Calculated properties

HSE06 on r2SCAN geometries gives an In atom (bonded to 5 O at 2.09 to 2.19 Å) in InGaZnO$_4$ (amorphous, quench rate = 3 K/ps) (quenched structure 8, no defects) (remark: such values missed their lab check, which had only other elements; a learned potential made the glass; the sign means little, as η is near 1) a ¹¹⁵In quadrupolar coupling constant C_Q of 166 MHz.